Calculated properties

* Y2Sc3InN6 (No. 10), neutral scandium-on-yttrium antisite defect, vs. pure elements, 24 atoms/cell: MS2 (remark: doubtful: it includes the strain energy of another functional's geometry) ΔEf -0.4 eV
* Mg5GaSn (No. 123), cadmium on the gallium site, substitution level 1/8: r2SCAN unit-cell parameter a 4.662 Å, length of lattice vector c 7.140 Å, mean distance between the dopant and its 8 nearest neighbours 2.820 Å, change in cell volume per atom 0.645 %
* Sr5Ir3O12 (P-62m), Pt substituting for Ir, 1 in 6: r2SCAN+D3(BJ) substitutional energy 0.7 eV
* InGa5Sb6 (No. 156), neutral vacant antimony site (site 1 of 6), vs. pure elements, 36 atoms/cell: PBEsol (remark: doubtful) ΔEf 2.6 eV
* AgInGeSe4 (No. 82), neutral vacant indium site, 35 atoms per supercell: TPSSh calculated energy separation between the highest filled and lowest empty states 0.895 eV, net magnetic moment of the simulation cell (spin only) 1 μ_B, maximum spin magnetic moment on a single atom 0.271 μ_B
* Ti5Si3 (P63/mcm), Na substituting for Si, 1 in 12: PBEsol density of states N(E) averaged over approximately EF ± 0.4 eV 0.816 states/eV per atom
* Hf4SSe6Te (No. 156), neutral vacant selenium site (site 1 of 6), vs. pure elements, 36 atoms/cell: rVV10 ΔEf 3.4 eV
* Sc2IrO6 (No. 136): r2SCAN formation energy per atom -2.4 eV/atom